Calculated properties

[PBE0-D3(BJ)/SMD//B3LYP-D4] the aqueous cleavage of the Si-O bond of Si(OH)F2-OH by F⁻ with NH4⁺, 3 further explicit waters, etchant at 1 mol/L, its parts already together, associative path (remark: this method missed its lab check): Δ‡G at 25 °C (greatest increase from the reactants or any preceding local minimum) = 50.2 kJ/mol, log10 k (Eyring, per bond, k in s⁻¹, 25 °C, 1 M preassociated etchant) = 4.0
[HSE06-D3(BJ)//r2SCAN+rVV10] α-cristobalite SiO2(101) with 4.9 single silanols per nm², reaction O-Co(EtCp)* + H2O → O-Co(OH)* + EtCpH (co-reactant's ligand exchange; following O-H* + Co(EtCp)2 → O-Co(EtCp)* + EtCpH; the grafted Co is bonded to one O and one OH of the surface), 1.63 nm² cell (remark: not checked against measurements): overall reaction energy, from separated reactants to separated products = 0.73 eV, energy of the adsorbed products relative to the separated reactants, before desorption = -0.26 eV, E_des of the gaseous product = 1.00 eV
[transition-state theory on rev-vdW-DF2//r2SCAN+rVV10] otherwise passivated Si(001)-(2×1):H surface, reaction Sb(CH3)3(g) → Sb(CH3)2* + CH3* (dissociative adsorption) at the two atoms of one dimer (bare Si and bare Si), calculated in a cell of 2.36 square nanometers (remark: r2SCAN+rVV10 missed its lab check on barriers): log10 k for the surface reaction of the adsorbed reactant (k in s⁻¹, 800 °C) = 6.5, log10 k for the surface reaction of the adsorbed reactant (k in s⁻¹, 1000 °C) = 7.5
[HSE06//r2SCAN+rVV10] germanium (111), monolayer hydrogen-terminated (one H per top Ge atom), after 0.8 H per nm² are replaced by bromine, simulation cell with a 1.25 nm² cross-section parallel to the surface (remark: r2SCAN+rVV10 missed its lab check on level shifts): E_HOMO of the slab's top half (vs. vacuum level) = -5.00 eV, E_LUMO − E_vac for the upper half of the slab = -3.83 eV
[DFT-HSE06] α-Al2O3 (R-3c), Ge on Al's site next to a vacancy of O, net spin 0 μB at charge -1 and 1 μB at charge -2 (remark: one vibration describes it poorly; such values missed their lab check): dimensionless Huang–Rhys coupling constant S for the defect relaxing in charge state -1 from its charge -2 geometry = 52, 1D effective phonon energy ħΩ, charge -1, -1/-2 CCD = 25 meV, dimensionless Huang–Rhys coupling constant S for the defect relaxing in charge state -2 from its charge -1 geometry = 70, 1D effective phonon energy ħΩ, charge -2, -1/-2 CCD = 26 meV
[RPBE] single aluminum adatom at a close-packed step of Ir(100) (remark: the same calculation in r2SCAN+rVV10 missed its lab check on metal adatoms): adatom binding energy at the foot of the step, relative to the free atom (negative if bound) = -5.274 eV
[HSE06 ΔSCF on r2SCAN geometries] amorphous In-Ga-Zn-O (In:Ga:Zn = 3:2:1), Ga atom (neighbours O at 1.83, 1.83 and 1.84 Å; H at 1.57 Å; nearest metal Ga at 2.96 Å; 1.57 Å from the defect) at interstitial H (charge -1; as H on metal; nearest metals Ga at 1.6 Å, Zn at 1.8 Å, Ga at 2.9 Å, Ga at 3.2 Å and In at 3.4 Å) (remark: not checked against measurements; a learned potential made the glass; usually not the lowest form at this charge; without the cell's charged background, about 0.2 eV higher per unit of positive charge): Ga 2p core-level binding energy shift relative to the Ga average in the defect-free film = -0.18 eV
[rev-vdW-DF2] (0001)-oriented β-Si3N4 with 6.0 NH2 and 6.0 NH surface species per nm², band of the antisymmetric N-H stretch of NH2 bonded to Hf (3 modes per cell) at the reacting site after the step N-HfCl(NH2)2* + NH3 → N-Hf(NH2)3* + HCl (earlier: HfCl4 binds at N-H and loses Cl as HCl, then NH3 replaces the grafted group's Cl with NH2, releasing HCl (twice)), cell covering 1.5 square nanometres (remark: not checked against measurements; the product may have lower forms): IR intensity per cell with the field normal to the surface = 0.1 km/mol
[PBEsol ΔSCF on r2SCAN+rVV10 geometries] HfO2(-111) (monoclinic, hydroxylated, 2.3 terminal OH nm⁻² + 2.3 bridging OH nm⁻²), surface Hf atom (bonded to 6 O and H, and to C of the adsorbate; 1.6 Å below the adsorbate-free surface's top heavy atom) beside intact adsorbed HfCp2Me2, adsorbed at a surface density of 0.76 × 10¹⁴ per cm² (remark: its lab check passed, but had no case like this; less sure for a transition metal in a compound): binding energy offset of the hafnium 4f7/2 photoemission peak from the substrate's own peak = 0.14 eV
[binary-encounter-Bethe (BEB) theory on G0W0 levels//ωB97X-D3(BJ)] gaseous Ti(OEt)4, name: tetraethoxotitanium (remark: not checked against measurements): ⟨σ_ion v⟩ for Maxwellian electrons at kT_e = 2 eV = 6.6e-16 m³/s, ⟨σ_ion v⟩ for Maxwellian electrons at kT_e = 3 eV = 5.8e-15 m³/s, ⟨σ_ion v⟩ for Maxwellian electrons at kT_e = 5 eV = 4.1e-14 m³/s, ⟨σ_ion v⟩ for Maxwellian electrons at kT_e = 10 eV = 2.3e-13 m³/s
[HSE06 + transition-state theory with r2SCAN prefactors] hydrogen interstitial (H_i) in a-In-Ga-Zn-O with In:Ga:Zn = 1:4:1, S6 (174-atom structural model) (remark: a learned potential made the glass; the activation energy is too high, to judge by measurements): log10 of the diffusion prefactor in cm²/s (charge +1, 100 to 400 °C) = -1.0
[PBEsol on r2SCAN geometries] Ta2AlC (P63/mmc, hexagonal), Ti diffusion via vacancies, starting from Ti_Al + V_Al, lowest-energy pair with Ti moved to the Ta site (remark: not checked against measurements; the host rearranges differently round the pair and the lone vacancy): vacancy–solute binding energy, positive for attraction = 0.13 eV
[LAK on r2SCAN geometries] amorphous In-Ga-Zn oxide (In:Ga:Zn = 1:3:6), O atom (bonded to 1 Ga and 2 Zn; 2.95 Å from the defect) at an O vacancy (charge +2; the missing O was bonded to 1 Ga and 2 Zn; nearest metals Zn at 1.8 Å, Ga at 2.4 Å, Zn at 2.5 Å, Zn at 2.7 Å and Ga at 2.8 Å) (remark: such values missed their lab check; a learned potential made the glass; includes a lasting rearrangement of the glass): oxygen-17 quadrupolar coupling C_Q = -5.22 MHz
[B2GP-PLYP-D3(BJ)//ωB97X-D3(BJ)] gas-phase ion-pair formation e⁻ + GeMe3(dmp) → GeMe3⁻ + dmp⁺ (rearranged) + e⁻, dmp: 3-dimethylaminopropyl (remark: not checked against measurements): minimum energy thermochemically required for the reaction at 0 K = 7.07 eV
[DFT-r2SCAN] Pd segregating to the (21-31) twin boundary of hexagonal close-packed Ru, solute on the Ru site 1.6 Å away from the interface plane, boundary area of 0.93 nm² per solute atom (remark: this method missed its lab check): segregation energy relative to a substitutional site in bulk Ru (negative = favorable segregation) = -0.44 eV
[DFT-r2SCAN] amorphous In-Ga-Zn-O (In:Ga:Zn = 1:1:2), O atom (bonded to 3 In and 1 Zn; 2.56 Å from the defect) at an O vacancy holding one H (charge -1; as H on metal; the missing O was bonded to 1 In, 1 Ga and 2 Zn; nearest metals In at 1.6 Å, Ga at 1.6 Å, Zn at 2.5 Å, Ga at 2.9 Å and Zn at 2.9 Å) (remark: such values missed their lab check; a learned potential made the glass; metals trap two of the electrons, and in HSE06 such forms are almost never as stable as charge +1; the sign means little, as η is near 1): oxygen-17 quadrupolar coupling C_Q = -1.95 MHz, asymmetry parameter η of the electric field gradient tensor = 0.97